DFT results

(101̄1)-oriented MnCu₄In surface in P6₃mc, no. 186, terminated by Mn over 2 Cu by DFT (r2SCAN) -> work function 4.14 eV
(0001)-oriented InIrSe₃ surface in R3̄, no. 148, terminated by 3 Se over Ir, from the bulk band edges by r2SCAN+rVV10 -> ionization potential 5.98 eV
(110)-oriented LiTa₃O₈ surface in C2/c, no. 15, terminated by O over O, from the bulk band edges by DFT (r2SCAN) -> ionization potential 9.33 eV
monoclinic HfO₂ in P2₁/c, no. 14, Zr incorporated on the Hf sublattice complexed with F in an interstitial position by DFT (r2SCAN) (remark: the host may rearrange around Zr_Hf–F_i(0); Zr_Hf–F_i can rearrange into a lower defect; the host may rearrange around F_i(0); F_i can rearrange into a lower defect) -> binding energy (positive if they attract) (Zr_Hf(0) + F_i(0) → Zr_Hf–F_i(0)) 0.07 eV
ordered In₀.₈₇₅Al₀.₁₂₅P in F4̄3m, no. 216, missing P atom, site 16e at 0.88 0.88 0.88 by r2SCAN+rVV10 with HSE06 band edges -> transition level above valence band (+1/0) 1.05 eV, transition level below conduction band (+1/0) 0.65 eV, transition level above valence band (0/-1) 1.10 eV, transition level below conduction band (0/-1) 0.60 eV
ordered Cd₀.₅Zn₀.₅Se in Pmn2₁, no. 31, Li incorporated on the Cd sublattice, in the growth that favours it most by r2SCAN+rVV10 with HSE06 band edges -> formation energy with Fermi level in mid gap 0.07 eV
mitrofanovite Pt3Te4 in R-3m, Te migration by the vacancy mechanism, path: the easiest by r2SCAN+rVV10 on a learned potential's paths -> migration barrier 1.63 eV
C28H20Br2HgN8O2 in P-1, Cl on O's site by r2SCAN+rVV10 with HSE06 band edges (remark: further charges may be stable) -> unpaired electrons (charge +1) 0.00, unpaired electrons (charge 0) 1
ordered Mg₀.₂₅Zn₀.₇₅Se in P4̄3m, no. 215, hole trapped by its own lattice distortion by DFT (r2SCAN) (remark: no self-trapped carrier was found) -> trapping energy 0.00 eV
(112̄3)-oriented CaZn₃(CO₃)₄ surface in R32, no. 155, terminated by O (out of 3 O) over a half layer of Zn, C, 2 O, a half layer of O, O, ZnC (out of ZnC₂), 3 O, a half layer of O and C, from the bulk band edges by hybrid DFT (HSE06) -> electron affinity 2.01 eV
(201̄)-oriented AgCuZrTe₃ surface in C2/m, no. 12, terminated by Te over Te and Zr by r2SCAN+rVV10 -> surface energy 0.29 J/m2
wurtzite ZnO in P63mc, Al on Zn's site next to a vacancy of O by hybrid DFT (HSE06) (remark: shallow levels aren't counted) -> highest stable charge 3 e, lowest stable charge 1 e